Within RPBE//rev-vdW-DF2, the reaction AlI3* → AlI2* + I* on Al-terminated γ-TiAl(110) precovered with 8.8 Cl per nm² (in-plane cell area 1.37 nm²) (remark: the layer has a lower arrangement that the search missed; the surface itself rearranges; the layer rearranges into a higher form than its reference, and a lower one may exist; the search may have missed a lower arrangement of the layer; may include a further rebuilding of the surface; the layer is metastable; any barrier to entering the layer is left out) is found to have a transition-state energy referenced to the vapour-phase reactant of 0.34 eV.
Within HSE06, interstitial H near the Al$_{2}$O$_{3}$/InP(001) interface, the InP being In-terminated (1.5 Å into the InP from interface 2, the lower cation-terminated (001) face of InP against Al2O3, bonded to 1 P at charge +1, bonded to 2 In at charge -1) (remark: one site in one model; one charge is only metastable; this method missed its lab check) is found to have a (+1/0) charge transition level above the VBM of InP of 1.77 eV, an E$_{CBM}$(InP) − ε(+1/0) of -0.44 eV, an ε(+1/0) − E$_{VBM}$, a-Al$_{2}$O$_{3}$ of 3.06 eV, a trap depth below the conduction band of amorphous Al$_{2}$O$_{3}$, +1/0 transition of 2.37 eV, a (+1/-1) charge transition level above the VBM of InP of 1.66 eV and an E$_{CBM}$(InP) − ε(+1/-1) of -0.34 eV.
the reaction HCOOH* → HCO* + OH* on Ru(0001) precovered with 0.6 cymene per nm² (1.59 nm² cell, cymene: p-cymene) was studied in optB88-vdW//rev-vdW-DF2 (remark: the same calculation in rev-vdW-DF2 missed its lab check on clean surfaces' barriers; the clean surface's cell may differ in width), where its difference in gas-referenced transition-state energy between the covered and clean surfaces (covered − clean) equals 0.03 eV.
the reaction Ni(CH3CH(CH2)CH3)Cl* + H* → NiCl* + CH3CH(CH3)CH3* on Al-terminated Ni2Al3(10-11) was studied in RPBE//rev-vdW-DF2 (remark: this method puts whole depositions too far uphill), where its reaction energy E$_{rxn}$, non-interacting separate adsorbates equals -0.25 eV.
Within rev-vdW-DF2, an ordered monolayer of the carboxylic acid C13H10O2 (R-COOH → RCOO* + H*, R = biphenyl-4-yl, H* on a surface anion) on bare wurtzite ZnO(10-10) (3.98 molecules per nm², 2 per cell) is found to have a mean count of surface attachment bonds of 2 per molecule and a mean O_ads–Zn_surf bond length of 2.08 angstrom.
The reaction H2O(g) → O(surface) + H2(g) on initially bare Pd(111), after adsorbing 1.3 O per nm² (0.79 nm² cell) was studied in r2SCAN+rVV10 (remark: this method missed its lab check; its electronic state is in doubt; r2SCAN+rVV10's magnetism here may be an artefact), where its mean ΔE$_{rxn}$ from zero up to this coverage equals 1.13 eV.
Within PBE0-D3(BJ)/SMD//B3LYP-D4, the aqueous cleavage of the B-N bond of B(OH)2-NHBH2 (a cluster model of boron nitride) by water (3 further explicit waters, in pure water, associative path) (remark: this method missed its lab check; the change with temperature is unreliable; a lower path may exist) is found to have a log10 of the Eyring rate constant per bond (s⁻¹) in pure water at 80 °C of -2.3 and a log10 of the Eyring rate constant per bond (s⁻¹) in pure water at 160 °C of -0.9.
gaseous AsOF2 (name: difluorooxoarsenic) was studied in binary-encounter-Bethe (BEB) theory on Hartree-Fock orbitals with an ωB97M-V threshold (remark: this method missed its lab check; its ionization threshold is unsure), where its peak electron-impact total ionization cross section (TICS) equals 5.64 Å².
Within DD-PBE0 on HSE06 geometries, interstitial C in beta-Ga2O3 in C2/m (charge +1, spin 1/2, about C1 symmetry, nucleus: O with 1 C at 1.40 Å and 2 Ga at 1.93 to 2.10 Å, 1.4 Å from the atom with the most spin) (remark: this charge is never the stable one) is found to have a ¹⁷O isotropic hyperfine coupling constant of -15.9 MHz, an anisotropic part b of the ¹⁷O hyperfine interaction (A∥ = a$_{iso}$ + 2b) of -14.4 MHz and a Voronoi atomic spin population ρ of 0.079 electrons.
Within B3LYP-D4/C-PCM, the first transition state in the aqueous cleavage of the Si-N bond of Si(NHSiH3)(NH2)2-NH2 (a cluster model of silicon nitride) by two HF (3 further explicit waters, etchant at 1 mol/L, its parts already together, associative path; at this point: Si-F forms) is found to have a length of the Si–N bond to the leaving group of 1.878 angstrom, an imaginary-mode frequency ν$_{i}$ (magnitude) of 106 cm⁻¹, an internuclear distance of the nascent Si–F bond of 2.445 angstrom and an angle between the incoming and leaving groups at the reaction center of 172 °.
dissociation of adsorbed Cu(CH$_{3}$CH(CH$_{2}$)CH$_{3}$) into adsorbed Cu and adsorbed CH$_{3}$CH(CH$_{2}$)CH$_{3}$ on the Al/Cu-terminated (001) surface of η2-CuAl, indexed with b < c < a was studied in rev-vdW-DF2, where its transition-state Cu–C bond length for the bond being broken equals 3.30 angstrom, its magnitude of the TS imaginary frequency with the slab atoms held fixed equals 51 cm⁻¹, its q$_{ads}$(TS), net Bader charge equals -1.29 e and its ZPE correction to the forward barrier equals 0.01 eV.
An In atom (bonded to 5 O at 2.06 to 2.23 Å) in a-In-Zn-O (cation ratio In:Zn = 5:1) (pristine, quenched model 3) was studied in r2SCAN with semicore states (remark: such values missed their lab check, which had only other elements; a learned potential made the glass), where its C_Q (e²qQ/h) of ¹¹⁵In equals 315 MHz.
One Kr atom in amorphous phase of HfAl$_{2}$O$_{5}$ (at one cell's bottleneck, in a ring of 4 Al, 1 Hf and 5 O atoms, centred 1 Å from the nearest atom of the undisturbed glass, closest contact Kr to O 2.55 Å) was studied in r2SCAN on r2SCAN+rVV10 geometries (remark: not checked against measurements; a learned potential made the glass; bonds of the glass change; one of the path's saddles is unconfirmed, so the barrier may be too low; a lower path may be missing; counted from a lower form of the glass), where its diffusion activation energy E$_{D}$ (maximum along the most favourable pathway through the glass, measured from the most stable site) equals 4.04 eV.
Within rev-vdW-DF2 on r2SCAN+rVV10 geometries, the reaction Si-N + HCl → Si-Cl + H-N of one molecule with one Si-N bond in hydrogenated amorphous silicon carbon nitride (SiCN:H) with 21 at.% H (model composition Si$_{46}$N$_{32}$C$_{26}$H$_{28}$) (at one 1.79 Å Si–N bond selected for a low-energy product, attacked Si coordinated by 1 H and 3 N, leaving N by 3 Si at 89° and 120° to that bond) (remark: barely checked against measurements; the glass is a bond-switching model; this glass's gap and easiest reactions may be those of defects; probably about 0.2 eV too low, to judge by coupled cluster on molecules; the highest of 2 saddles) is found to have a transition-state energy relative to the gas-phase molecule and pristine glass of 0.64 eV and a barrier to reaction from the molecule's energetically most favourable state beside the bond of 1.23 eV.
Within HSE06//r2SCAN+rVV10, the removal of one surface atom as GeCl4(g) on Ge(111)-H surface (one H on each top Ge atom) at an adsorbed HCl coverage of 4.8 per nm² (surface area of 1.25 nm² per cell) (remark: not checked against measurements; a rebuilt layer, which a real surface needn't reach; an upper bound) is found to have a removal energy at the easiest site found, with any ligands taken from the surface of 2.96 eV.
An N atom (bonded to H and 2 C) of intact adsorbed imidazole on hydroxylated monoclinic ZrO$_{2}$($\bar{1}$11) surface (4.5 bridging OH/nm²) (θ = 0.75 nm⁻²) was studied in HSE06 ΔSCF on r2SCAN+rVV10 geometries (remark: not checked against measurements), where its core-level N 1s binding-energy shift (relative to N bonded to H and 2 C in gaseous imidazole) equals -0.14 eV.